Computed values

[PBEsol] LaRhGa(10-10) surface [P-62m], 12.3 Å slab: γ_surf = 1.22 J/m^2
[PBEsol] Pd2NiAu(11-20) surface [R-3m], 5.5 Å slab: γ_surf = 1.80 J/m^2
[r2SCAN] PdAu3Cu2In3 [P-62m]: a = 7.682 Å, cell length c = 3.028 Å
[r²SCAN+rVV10] Y2IrSi2 [C2/m], Ni_Si (next to 1 Ir, 1 Si and 7 Y), 1 in every 12 substituted: substitutional energy = 1.37 eV
[HSE12s] TaCoNiSi3(11-20) surface [R3m], 7.7 Å slab: N(E) within ~0.2 eV of E_F = 0.251 states/eV per atom
[mBEEF] Sc2Zr2N3, (001) surface slab, ca. 11 Å thick, in the ordered crystal's own setting, outermost Zr sites occupied by Hf: calculated band-gap energy = 0.00 eV
[HSE06] Ge6Si5C [Pm], Bi substituting for Ge (site 2 of 6), 1 in 12: substitutional energy = 1.72 eV
[HSE06] La5YAs6(010) surface [C2/m], 19.3 Å slab: workfunction = 3.38 eV
[WC] Ba2TiSnO6 [Fm-3m], Pb_Ba, 1 in every 8 substituted (remark: doubtful: it includes the strain energy of another functional's geometry): substitutional energy = 4.31 eV
[PET-OMat-S (machine-learned potential)] Zr2Ti2CrN5 [I4mm] (remark: not the ground state): elastic stiffness constant C44 = 96.63 GPa, Poisson's ratio (Voigt–Reuss–Hill average) = 0.264, polycrystalline longitudinal elastic wave velocity v_l = 8.000 km s⁻¹, v_t (polycrystal) = 4.528 km s⁻¹, θ_D^el = 680.9 K
[r2SCAN] InAl4N4Sb [I-4]: volume = 14.0 Å^3/atom
[HSE06] Cd4HgZnTe6 [Cm], Va_Te^{0} (site 1 of 6), supercell size: 36 atoms: calculated largest gap near E_F = 1.482 eV, calculated HOMO-LUMO energy gap ΔE_HL = 1.482 eV
[HSE06] BaSrBi2O6 [Cm] (remark: doubtful: the cell and its end members may not have kept one structure): alloy formation enthalpy from the C2/m parent compounds BaBiO3 and SrBiO3 = 4.855 meV atom⁻¹
[PBEsol+D3(BJ)] Ba2SrNBi [P4/mmm], Va_Sr^{0}, relative to the pure elements, supercell of 30 atoms (remark: doubtful: it includes the strain energy of another functional's geometry): formation enthalpy = 3.10 eV
[PET-MAD-S 1.6 (machine-learned potential)] Sc4Pb5Ge3 [Cm]: v_t (polycrystal) = 1.773 km s⁻¹, θ_D^el = 206.9 K
[PBEsol] Sr2LaF8(001) surface [Immm], 18.2 Å slab: N(E) within ~0.2 eV of E_F = 0.587 states/eV per atom